First-principles data

When Ga substituting for Ti in Ti2Ag in I4/mmm (1 in 18) is calculated with HSE06, the substitutional energy is -0.47 eV.

We ran rMS-RPBEl on a freestanding sheet of Mo2SeTe3 in C2/m (2L) and found that its CBM depth below vacuum is 3.91 eV.

We ran r²SCAN on a neutral vacancy on the O sublattice in Cd2OS in P3m1 (periodic cell with 36 atoms) and found that its average outward breathing displacement of the defect's nearest neighbours is -0.049 Å and its maximum change in position of a host atom is 0.652 Å.

We ran HSE06 on a neutral vacancy on the Ti sublattice (next to 3 C and 3 N) in Ti4NbCN4 in R-3m (periodic cell with 40 atoms) and found that its density of states within about 0.4 eV of the Fermi energy is 0.260 states/eV per atom.

When the (010) face of BeZnTe2 in Pmc21 (21.4 Å thick film) is calculated with HSE03, the calculated direct band gap is 2.553 eV.

When the (11-20) face of Ti6WO12 in R-3 (9.0 Å thick film) is calculated with r²SCAN, the surface formation energy is 1.16 J m-2.

When Sc3RhNi2Sn3 in P-62m is calculated with PET-OMat-S (machine-learned potential) (remark: without LO-TO splitting), the highest Γ-point phonon frequency is 241 cm⁻¹.

We ran HISS on the (10-10) surface of Ga5AlN3As3 in P31m (5.3 Å film) and found that its calculated direct band gap is 2.104 eV.

We ran rVV10 on a freestanding sheet of Lu2PbCl2 in R-3m (2L) and found that its cleavage energy Ecl is 0.29 J m-2.

We ran HSE06 on a Bi-for-Sb substitution in Zr5Al2Sb in Fmmm (1 of 4 replaced) (remark: doubtful: it includes the strain energy of another functional's geometry) and found that its substitutional energy is 0.89 eV.

We ran r²SCAN+SOC on a Rh-for-Ru substitution in B2 TiRu in Pm-3m (1 of 16 replaced) and found that its density of states within about 0.4 eV of the Fermi energy is 0.328 states/eV per atom.

When the (110) face of AgCu2 in I4/mmm (9.6 Å thick film) is calculated with rev-vdW-DF2, the density of states within about 0.2 eV of the Fermi energy is 0.251 states/eV per atom.

When a neutral Al-on-Ru antisite defect (8-fold site) in Ru4FeAl5 in P4/mmm (periodic cell with 40 atoms) is calculated with r²SCAN (remark: doubtful), the density of states within about 0.4 eV of the Fermi energy is 0.475 states/eV per atom and the total magnetization of the cell is 8.844 Bohr magnetons.

When the (10-10) face of La3CoAl3Si2 in P-62m (18.4 Å thick film) is calculated with PBEsol, the density of states within about 0.2 eV of the Fermi energy is 0.547 states/eV per atom.

When Cd2Ge2As3P in C2 is calculated with HSE06, the optical transition energy (median) is 3.912 eV.

We ran PET-OMat-S (machine-learned potential) on Ag2Te2S in C2/m and found that its V/N is 27.9 Å3/atom.

We ran PBEsol on the (010) surface of Bi3AsS3 in P21/m (4.1 Å film) and found that its calculated energy gap is 0.91 eV.

We ran r²SCAN on a Br-for-Te substitution (site 1 of 3) in Cd8Se5Te3 in P3m1 (1 of 9 replaced) and found that its unit-cell edge length a is 4.462 Å, its c-axis lattice parameter is 29.07 Å, its average nearest-neighbor distance at the 4-coordinate dopant site is 2.944 Å and its ΔV_atom/V_atom is 0.501 %.

When the (010) face of TaO2 in P21/c (7.2 Å thick film) is calculated with MACE-MPA-0 (machine-learned potential), the surface formation energy is 1.04 J m-2.

When Rb3LiAg2BiSb in Pm is calculated with PBEsol, the V/N is 34.4 Å3/atom.

We ran r²SCAN on WPt5 in Cmmm and found that its density of states within about 0.2 eV of the Fermi energy is 0.853 states/eV per atom.

We ran PET-MAD-S 1.6 (machine-learned potential) on a neutral Te-on-Se antisite defect (site 2 of 2) in Hf3Se2Te4 in P3m1 (36-atom simulation cell, with respect to the elemental phases) (remark: doubtful: it includes the strain energy of another functional's geometry) and found that its energy of formation is 0.85 eV.

When In6Ga4AsP5Sb4 in C2 is calculated with r²SCAN, the theoretical density is 5.149 g/cm³, the avg. NN distance rNN is 2.552 Å, the unit-cell edge length a is 6.000 Å, the unit-cell edge length b is 30.19 Å, the c-axis lattice parameter is 5.999 Å and the ∠(a, c) of the conventional cell is 90.00 deg.

When a neutral F vacancy (site 1 of 3) in a sheet of Ge2SnF8 (33-atom cell) is calculated with vdW-DF2 (remark: doubtful), the ionization energy is 6.01 eV.